Computed values

tetragonal LaMo2Ge2C (space group P4/mmm) by PET-OMAD-S (machine-learned potential) -> atomic volume 17 Å³/atom
rhombohedral RbYSeTe (space group R3m) by rev-vdW-DF2 (remark: without LO-TO splitting) -> maximum zone-center phonon frequency (no LO-TO splitting) 191 cm-1